DFT results

Crystal	Case	Theory	Remark	Surface density of contacts between the film's Hf and the electrode's O [per nm²]	Minimum distance between Hf in the film and O in the electrode [Å]	Average Hf(film)–O(electrode) bond length [Å]	Surface density of contacts between the film's O and the electrode's La [per nm²]	Minimum distance between O in the film and La in the electrode [Å]	Average O(film)–La(electrode) bond length [Å]
a shorted capacitor of polar (Pca21) Hf0.5Zr0.5O2 (001) between LaO-ended LaNiO3(001) electrodes	8 cation planes thick, ordered alloy, cubic perovskite LaNiO3 strained to fit the film, abrupt single-domain model, polarization counted from cubic fluorite, at the interface that the polarization points away from	r²SCAN+rVV10	not checked against measurements; the electrode is strained by up to 6.2%; an electrode reconstructed	3.8	2.10	2.10	15.1	2.41	2.45
short-circuited LaNiO₃(001)/HfO₂(001)/LaNiO₃(001) capacitor with a polar Pca2_1 film and LaO-terminated electrodes	8 cation planes thick, cubic perovskite LaNiO3 strained to fit the film, abrupt single-domain model, polarization counted from cubic fluorite, at the interface that the polarization points toward	r²SCAN+rVV10	not checked against measurements; the electrode is strained by up to 6.6%; an electrode reconstructed	15.3	2.11	2.12	15.3	2.47	2.49